First-principles data

According to r²SCAN, FeAl [Pm-3m] (under uniaxial tension along [110], all other stress components relaxed) (remark: a lower, probably false magnetic state was set aside) has a tensile modulus at low strain of 313 GPa.
According to r²SCAN, CaO [Fm-3m] (under uniaxial tension along [100], all other stress components relaxed) has a tensile modulus at low strain of 206 GPa.
At the r²SCAN level, PtAl2 [Fm-3m] (CaF2 prototype, tensile axis ∥ [221], all other σij = 0) shows a tensile modulus at low strain of 130 GPa.